First-principles data

When a vacuum-separated HfO$_{2}$ (111) slab containing 4 cation planes and constructed from the cubic structure (space group Fm-3m) (both faces clean, not allowed to lower its symmetry) is calculated with PBEsol on r2SCAN+rVV10 geometries (remark: not checked against measurements; keeps its phase only while its symmetry is held), the γ$_{surf}$ (mean of both faces) is 1.04 J m⁻², the energy with respect to the bulk monoclinic (P21/c) phase is 561.0 meV per cation and the absolute difference in E$_{vac}$ between the top and bottom surfaces is 0.00 eV.

We ran PBEsol on r2SCAN+rVV10 geometries on a vacuum-separated Hf$_{0.5}$Zr$_{0.5}$O$_{2}$ (010) slab containing 6 cation planes and constructed from the non-centrosymmetric orthorhombic structure (space group Pca2_1) (polar axis along c, alternating Hf and Zr planes, 1 HCl adsorbed per 27 Å² surface cell on each side) (remark: not checked against measurements) and found that its γ$_{surf}$ (mean of both faces, relative to the crystal and free HCl at 0 K) is 0.63 J m⁻², its energy with respect to the bulk monoclinic (P21/c) phase and isolated HCl at 0 K is 230.4 meV per cation, its energy of the uncleaved crystal above the bulk monoclinic phase (space group P21/c) is 55.2 meV per cation and its energy of adsorption on the initially bare film, per HCl (negative when energetically favoured) is -1.941 eV.